First-principles data

According to GAM, In2SnS [I-42d, #122] (+1.5% biaxial strain in the (001) plane) has a calculated band gap of 0.00 eV.
At the r2SCAN level, Mo3GeSi5 [I4mm, #107] (+2% biaxial strain in the (110) plane, other dimensions held) shows a calculated band gap of 0.00 eV.
At the HSE06 level, B-Ta2O5 shows a calculated band gap of 4.66 eV. In the lab, Ta2O5 (phase not stated) shows a band gap of 4.0 eV (approximate).
At the PBE0 level, LuBiO4 [P2_1/c, #14] (-0.5% uniaxial strain along [001]) shows a calculated band gap of 3.13 eV.
At the HSE12 level, Sr2CoTaO6 [Fm-3m, #225] shows a calculated band gap of 4.42 eV.
According to GFN1-xTB (tight binding), 87R-SiC [R3m, #160] (+1.2% biaxial strain in the (11-20) plane) has a calculated band gap of 2.20 eV. When unstrained SiC (6H) is measured, the band gap is 3.03 eV (indirect; same value listed for 0 K and room temperature).
At the MS1 level, Ta2Pd2AlIn [P-4m2, #115] shows a calculated band gap of 0.40 eV.
According to HSE06, α-Zn2V2O7 [C2/c] has a calculated band gap of 4.27 eV.
At the SCAN0 level, Pb3Zn3S2Se4 [P3m1] (on the lattice of Hg3Zn3S2Se4) shows a calculated band gap of 1.89 eV.
At the HSE06 level, Rh2Co8Ni [C2/m, #12] shows a calculated band gap of 0.00 eV.
According to HSE06, Ta3VCo2 [Fmm2, #42] (+1.5% uniaxial strain along [001], other dimensions held) has a calculated band gap of 0.00 eV.
At the HSE06+D3 level, Te2PtS6 [C2/m, #12] (+1.5% uniaxial strain along [010]) shows a calculated band gap of 1.34 eV.
At the r2SCAN level, Li2Pt2Ga [Immm, #71] shows a calculated band gap of 0.00 eV.
At the HSE06 level, V2MoNi [P4/mmm] (at 1.5 GPa) shows a calculated band gap of 0.00 eV.
At the HSE06 level, Hf5WCo4 [P4/mmm, #123] shows a calculated band gap of 0.00 eV.
According to r2SCAN-L, Ta9Cu [Cmmm, #65] (at 3 GPa) has a calculated band gap of 0.00 eV.
At the PBEsol+D3(BJ) level, C12H8N2O4 [P-1, #2] (at 1 GPa) shows a calculated band gap of 2.04 eV.
According to WC, PbCd4S3Te2 [I4/mmm, #139] has a calculated band gap of 0.00 eV.
According to r2SCAN+D3(BJ), C14H24Si2 [C2/m] has a calculated band gap of 4.88 eV.
According to HSE03, Fe2Mn [C2/m, #12] (+3% uniaxial strain along [010]) has a calculated band gap of 0.00 eV.
According to PBEsol, Sc4SiGeSe2 [P2/m, #10] has a calculated band gap of 0.00 eV.
At the HSE06 level, MgGe6 [Cmcm, #63] (on the lattice of NaGe6) shows a calculated band gap of 0.00 eV.
At the WC level, Zn6STe5 [P3m1, #156] shows a calculated band gap of 0.46 eV.
At the mTASK level, Ti2PtNiGe2 [R3m, #160] shows a calculated band gap of 1.03 eV.
At the PBE0 level, Zn2In2As2SeS [Pm, #6] (+3.38% shear strain between [100] and [010]) shows a calculated band gap of 1.50 eV.
At the PBEsol level, MoCr4Mg [F-43m, #216] shows a calculated band gap of 0.00 eV.
At the HSE06 level, TiNbRh6Tl4 [Cmmm] shows a calculated band gap of 0.00 eV.
According to HSE06, Sn4Se3SC4N4F4 [Pm] (-1.5% biaxial strain in the (001) plane) has a calculated band gap of 3.35 eV.
According to HSEsol, Sr2Au2Bi [Immm, #71] has a calculated band gap of 0.00 eV.
According to HSEsol, BaMnOsO6 [P312] (-4.5% biaxial strain in the (0001) plane, other dimensions held) has a calculated band gap of 0.00 eV.
At the HSE06 level, Nb2GaC [R-3m, #166] shows a calculated band gap of 0.00 eV.
At the HSE06 level, KBa2BiO5 [Immm] shows a calculated band gap of 3.08 eV.